Task: estimate the LAK on r²SCAN geometries result for InGaZnO4 (R3m) with W on 11.1% of the In sites (1.4×10²¹ cm⁻³) (crystal with Ga and Zn in separate layers, periodic array of neutral dopants, at the undoped r2SCAN lattice, site symmetry m, no spin-orbit coupling) (remark: the same calculation in HSE06 missed its lab check; dopant states pin the Fermi level, so the carrier count is an estimate).
Answer: Fermi level with the valence band maximum set to zero 2.823 eV and upward shift of the absorption onset energy 0.844 eV

Task: estimate the CCSD(T)//ωB97X-D3(BJ) result for gaseous InH3(C2H4) (name: (ethylene)trihydridoindium) (remark: not checked against measurements).
Answer: vertical ionization potential 10.03 eV, IE_ad (rearranged cation structure) 7.60 eV, adiabatic electron affinity 0.45 eV and anion VDE 1.63 eV

Q: What does r²SCAN give for Bi substituting for Ir at the (111) coherent twin boundary in cubic Ir (Fm-3m)?
A: The Q_Bader(Bi), site nearest the fault plane is 0.92 e, the shortest interatomic distance from Bi at the site adjacent to the fault plane (closest site) is 2.788 Å, the bismuth Bader net charge away from the fault (bulk-like site) is 0.94 e, the nearest-neighbor distance of Bi far from the fault is 2.779 Å and the relaxation volume far from the fault is 8.4 Å3.

Q: What does RPBE + Boltzmann transport give for tetragonal YNi2Ge2 (I4/mmm) (remark: the same calculation in r2SCAN missed its lab check)?
A: The phonon-limited electrical resistivity along a at 373 K is 41.3 μΩ cm, the phonon-limited electrical resistivity along c at 373 K is 21.4 μΩ cm and the average electrical resistivity over crystal directions at 373 K, phonon scattering only is 31.5 μΩ cm.

Q: What does r²SCAN+rVV10 give for a surface O atom (bonded to H and Si, and to Zr of the adsorbate; donating an H bond to O; 0.1 Å below the adsorbate-free surface's top heavy atom) beside intact adsorbed ZrCl4 on SiO2(101) (α-cristobalite, single SiOH: 4.9 nm⁻²) (coverage 0.61 × 10¹⁴ cm⁻²)?
A: The bond length d(O-H) is 0.98 Å, the bond length d(O-Si) is 1.68 Å, the distance from surface O to the bonded Zr atom of the adsorbate is 2.33 Å and the length of the hydrogen bond donated to oxygen, measured between H and the acceptor is 2.07 Å.

Q: What does r²SCAN+rVV10 give for an adsorbed platinum cluster of 5 atoms on clean AlN(10-10) (lowest in energy among the heaped or upright isomers)?
A: The min. d(Pt–Pt), intracluster is 2.49 Å, the shortest interatomic distance to N in the surface is 1.98 Å, the Q_Bader of the cluster is -1.44 e, the total Hirshfeld spin moment of the cluster is 1.7 Bohr magnetons and the E_adh (vs. isolated cluster at its as-adsorbed geometry, positive if bound) is 12.00 eV.

Task: estimate the LDA on r²SCAN+rVV10 geometries result for a short-circuited CoSi2(001)/Hf0.5Zr0.5O2(001)/CoSi2(001) capacitor with a ferroelectric Pca2_1 film and Si-terminated electrodes (8 cation planes thick, ordered alloy, fluorite-type CoSi2 strained to fit the film, abrupt single-domain model, polarization counted from cubic fluorite, with 1 O removed for each outermost cation at its top interface, polarized toward the top interface) (remark: the same calculation in HSE06 missed its lab check; the electrode is strained by up to 5.1%).
Answer: EC − EF at the interface that the polarisation points away from 1.02 eV, φBn at the interface where P points from the film into the electrode 0.35 eV, EF − EV at the interface that the polarisation points away from 2.92 eV and depth of the valence-band maximum below the electrode Fermi level (P toward the interface) 3.59 eV

Task: estimate the transition-state theory on HSE06-D3(BJ)//r²SCAN+rVV10 result for the etch step (*Ge)2GeF2 + HF(g) + H2O(g) → (*Ge)GeF3 + *GeH + H2O(g) (HF breaking the Ge-Ge back bond, with H2O as the proton's relay; once the site has reacted with 1 HF) on Ge(100)-(2×1), with one H on each dimer atom (1.28 nm² cell) (remark: r2SCAN+rVV10 missed its lab check on barriers; a lower path may exist).
Answer: base-10 logarithm of the first-order rate constant in s⁻¹ for reaction of the adsorbed reactant at 25 °C -17.0, base-10 logarithm of the first-order rate constant in s⁻¹ for reaction of the adsorbed reactant at 250 °C -4.8 and base-10 logarithm of the first-order rate constant in s⁻¹ for reaction of the adsorbed reactant at 600 °C 1.6

Task: estimate the scalar-relativistic LDA result for an isolated pair of neutral Y and Au atoms (lowest electronic state found, relative to the separate atoms) (remark: not checked against measurements).
Answer: interatomic potential at 0.8 Å 666.7 eV, interatomic potential at 0.9 Å 402.7 eV, interatomic potential at 1 Å 246.9 eV, interatomic potential at 1.1 Å 153.9 eV, interatomic potential at 1.2 Å 96.92 eV and interatomic potential at 1.3 Å 61.25 eV

Task: estimate the a mean-field microkinetic model on RPBE//rev-vdW-DF2 (worse than guessing on published processes) result for thermal (plasma-free) ALD of Mo on Mo(110), Mo(C6H6)(CO)3 + CH3CH(CH3)OH chemistry (doses: 10 Pa for 2 s then 100 Pa for 10 s, with 5 s purges) (remark: this model missed its lab check; the model has no sink for the precursor's carbon, so any that stays limits growth; unlimited, CVD-like growth from an endless supply of gas, with solid C favoured; the precursor alone deposits more if its residues can form a compound).
Answer: net Mo GPC at 400 °C 0.35 atoms/nm²

Q: What does unimolecular rate theory on r²SCAN-D4//PBE0-D3(BJ) give for gaseous Al(CH3CH(CH2)CH3)2(acac) (10 Pa in 100 Pa of N2, acac: acetylacetonate) (remark: the same calculation in ωB97M-V missed its lab check on main-group rates)?
A: The log10 k_uni (k_uni in s⁻¹, summed over all one-step decomposition channels) at 100 °C is -12.7, the log10 k_uni (k_uni in s⁻¹, summed over all one-step decomposition channels) at 200 °C is -7.2, the log10 k_uni (k_uni in s⁻¹, summed over all one-step decomposition channels) at 300 °C is -3.5, the log10 k_uni (k_uni in s⁻¹, summed over all one-step decomposition channels) at 400 °C is -0.7 and the T(k_tot = 0.01 s⁻¹) for one-step unimolecular decomposition is 350 °C.

Q: What does PBE0-D3(BJ)//ωB97X-D3(BJ) give for gaseous [AlMe2Cl]2 (name: chlorodimethylaluminium dimer)?
A: The vertical ionization potential is 9.17 eV and the IE_ad is 8.71 eV.